the gas-phase dissociative electron attachment e⁻ + YCl3(SMe2) → YCl3⁻ + Me2S | PBE0-D3(BJ)//ωB97X-D3(BJ) (remark: not checked against measurements) | 0 K thermochemical limit for the reaction: -0.24 eV
gas-phase electron-impact dissociative ionization GeH2(GeH3) + e⁻ → H⁺ + GeH(GeH3) + 2e⁻ | CCSD(T)//ωB97X-D3(BJ) (remark: not checked against measurements) | 0 K thermochemical limit for the reaction: 16.10 eV
dissociative electron capture by Te(SiH3)2 in the gas phase giving Te(SiH3) + SiH3⁻ | PBE0-D3(BJ)//ωB97X-D3(BJ) (remark: not checked against measurements) | 0 K thermochemical limit for the reaction: 1.36 eV
gas-phase electron–HfCl3(OSiH3) collision process yielding the HfCl2(OSiH3)⁺ fragment ion, a neutral Cl atom and 2 free electrons | CCSD(T)//ωB97X-D3(BJ) (remark: not checked against measurements) | 0 K thermochemical limit for the reaction: 12.56 eV
gas-phase dissociative electron attachment e⁻ + PdCl2(PMe3) → PdCl(PMe3)⁻ + Cl | ωB97M-V//ωB97X-D3(BJ) (remark: not checked against measurements) | 0 K thermochemical limit for the reaction: 1.04 eV
gas-phase dissociative ionization e⁻ + SiH(NMe2) → SiH + NMe2⁺ + 2 e⁻ | ωB97M-V//ωB97X-D3(BJ) (remark: not checked against measurements; a ground state's spin is unsure; the ion is taken intact, though it has a lower isomer) | 0 K thermochemical limit for the reaction: 12.92 eV
gas-phase dissociative ionization e⁻ + Si(NHMe) → Si + NHMe⁺ (rearranged) + 2 e⁻ | PBE0-D3(BJ)//ωB97X-D3(BJ) (remark: not checked against measurements) | 0 K thermochemical limit for the reaction: 10.20 eV
the gas-phase dissociative electron attachment e⁻ + c-C2H4O → C2H3O⁻ (SMILES [CH]1CO1) + H, parent molecule: ethylene oxide | CCSD(T)//ωB97X-D3(BJ) (remark: not checked against measurements) | 0 K thermochemical limit for the reaction: 3.91 eV
dissociative electron capture by gaseous AlCl3(OH2) to form the AlCl3⁻ anion and neutral H2O | ωB97M-V//ωB97X-D3(BJ) (remark: not checked against measurements) | 0 K thermochemical limit for the reaction: -0.12 eV
gas-phase dissociative ionization e⁻ + MoCpCl(CO) → MoCl(CO) + Cp⁺ + 2 e⁻ | r²SCAN-D4//ωB97X-D3(BJ) (remark: not checked against measurements) | 0 K thermochemical limit for the reaction: 11.88 eV
electron-attachment-induced cleavage of vapor-phase TiCl2I into neutral TiCl2 and the atomic iodine anion | CCSD(T)//ωB97X-D3(BJ) (remark: not checked against measurements) | 0 K thermochemical limit for the reaction: 0.11 eV
gas-phase dissociative ionization e⁻ + IrCp(CO)(CNMe) → Ir(CO)(CNMe)⁺ + Cp + 2 e⁻, CNMe: methyl isocyanide | B2GP-PLYP-D3(BJ)//ωB97X-D3(BJ) (remark: not checked against measurements; a ground state's spin is unsure) | 0 K thermochemical limit for the reaction: 11.64 eV
the gas-phase ion-pair formation e⁻ + Ti(NMe2)(OH)2 → Ti(NMe2)(OH)⁺ + OH⁻ + e⁻ | ωB97M-V//ωB97X-D3(BJ) (remark: not checked against measurements) | 0 K thermochemical limit for the reaction: 9.69 eV
gas-phase electron–SbOBr3 collision process yielding the SbBr3⁺ fragment ion, a neutral O atom and 2 free electrons | B2GP-PLYP-D3(BJ)//ωB97X-D3(BJ) (remark: not checked against measurements) | 0 K thermochemical limit for the reaction: 12.05 eV
gas-phase dissociative electron attachment e⁻ + SnMe(NMe2)2 → Sn(NMe2)2⁻ + CH3 | B2GP-PLYP-D3(BJ)//ωB97X-D3(BJ) (remark: not checked against measurements) | 0 K thermochemical limit for the reaction: 0.44 eV
the gas-phase dissociative ionization e⁻ + SnMe3(NHtBu) → SnMe3 + NHtBu⁺ (rearranged) + 2 e⁻ | PBE0-D3(BJ)//ωB97X-D3(BJ) (remark: not checked against measurements) | 0 K thermochemical limit for the reaction: 7.86 eV
electron-induced heterolysis Sn(NH2)2 → Sn(NH2)⁺ + NH2⁻ in the gas phase | CCSD(T)//ωB97X-D3(BJ) (remark: not checked against measurements) | 0 K thermochemical limit for the reaction: 9.12 eV
gas-phase dissociative ionization e⁻ + (SiMe2OMe)2O → (CH3)2SiOSi(CH3)2OCH3 + OCH3⁺ (rearranged) + 2 e⁻, parent molecule: 1,3-dimethoxytetramethyldisiloxane | PBE0-D3(BJ)//ωB97X-D3(BJ) (remark: not checked against measurements) | 0 K thermochemical limit for the reaction: 12.28 eV
ionizing electron–AlH2(OH2) collision in the gas phase that yields the AlH2 cation, a neutral H2O fragment and 2 free electrons | ωB97M-V//ωB97X-D3(BJ) (remark: not checked against measurements) | 0 K thermochemical limit for the reaction: 7.55 eV
the gas-phase dissociative electron attachment e⁻ + Hf(NMe2)2(OH) → Hf(NMe2)(OH) + NMe2⁻ | ωB97M-V//ωB97X-D3(BJ) (remark: not checked against measurements) | 0 K thermochemical limit for the reaction: 3.16 eV
gas-phase dissociative ionization e⁻ + MoMeCl2 → MoCl2⁺ + CH3 + 2 e⁻ | CCSD(T)//ωB97X-D3(BJ) (remark: not checked against measurements) | 0 K thermochemical limit for the reaction: 11.08 eV
the gas-phase dissociative ionization e⁻ + GeHMe3 → GeHMe2 + CH3⁺ + 2 e⁻ | r²SCAN-D4//ωB97X-D3(BJ) (remark: not checked against measurements) | 0 K thermochemical limit for the reaction: 13.29 eV
the gas-phase dissociative electron attachment e⁻ + MoI → Mo⁻ + I | CCSD(T)//ωB97X-D3(BJ) (remark: not checked against measurements; includes a large, rough spin-orbit shift) | 0 K thermochemical limit for the reaction: 1.83 eV
gas-phase dissociative electron attachment e⁻ + ZrCp(NMe2)3 → ZrCp(NMe2)2 + NMe2⁻ | PBE0-D3(BJ)//ωB97X-D3(BJ) (remark: not checked against measurements) | 0 K thermochemical limit for the reaction: 3.01 eV
the gas-phase dissociative ionization e⁻ + Mo(OMe)4 → Mo(OMe)3 + OCH3⁺ (rearranged) + 2 e⁻ | r²SCAN-D4//ωB97X-D3(BJ) (remark: not checked against measurements; a ground state's spin is unsure) | 0 K thermochemical limit for the reaction: 10.55 eV
the gas-phase dissociative ionization e⁻ + TeCl(SH) → TeCl⁺ + SH + 2 e⁻ | B2GP-PLYP-D3(BJ)//ωB97X-D3(BJ) (remark: not checked against measurements) | 0 K thermochemical limit for the reaction: 10.99 eV
the gas-phase dissociative electron attachment e⁻ + iPrOH → OiPr + H⁻, parent molecule: isopropanol | PBE0-D3(BJ)//ωB97X-D3(BJ) (remark: not checked against measurements) | 0 K thermochemical limit for the reaction: 3.68 eV
ionizing electron–FeF(CO) collision in the gas phase that yields the FeF cation, a neutral CO fragment and 2 free electrons | ωB97M-V//ωB97X-D3(BJ) (remark: not checked against measurements) | 0 K thermochemical limit for the reaction: 9.29 eV
gas-phase reaction e + Fe(CO) → CO⁺ + Fe + 2e | r²SCAN-D4//ωB97X-D3(BJ) (remark: not checked against measurements; a ground state's spin is unsure; the neutral has a lower form) | 0 K thermochemical limit for the reaction: 15.00 eV
ionizing electron–La(SH)3 collision in the gas phase that yields the La(SH)2 cation, a neutral SH fragment and 2 free electrons | ωB97M-V//ωB97X-D3(BJ) (remark: not checked against measurements) | 0 K thermochemical limit for the reaction: 9.70 eV
gas-phase dipolar dissociation e⁻ + IrF(CO)2 → IrF(CO)⁻ + CO⁺ + e⁻ | B2GP-PLYP-D3(BJ)//ωB97X-D3(BJ) (remark: not checked against measurements) | 0 K thermochemical limit for the reaction: 13.55 eV
gas-phase dissociative ionization e⁻ + WO2(OiPr)2 → WO2(OiPr)⁺ + OiPr + 2 e⁻ | ωB97M-V//ωB97X-D3(BJ) (remark: not checked against measurements) | 0 K thermochemical limit for the reaction: 13.36 eV